First-principles data

CH3-terminated amorphous SiO2 (4.1 Si-CH3 nm⁻²), surface O atom (bonded to Si, and to Al of the adsorbate; 0.5 Å below the adsorbate-free surface's top heavy atom) beside reacted AlEt3 (split into C4H10Al (on O) and C2H5 (on Si)), at a coverage of 0.69/nm²
functional: r²SCAN on r²SCAN+rVV10 geometries
remark: one small patch, and a learned potential made the glass; other products may be lower
Bader charge of O (ground state): -1.63 e
Bader charge of O (with the core hole, counting its charge): -0.91 e